Calculated properties

Cu₂GaAlO₄ (P3̄m1) was studied in LDA (remark: doubtful: it includes the strain energy of another functional's geometry), where its formation energy equals -1.92 eV/atom.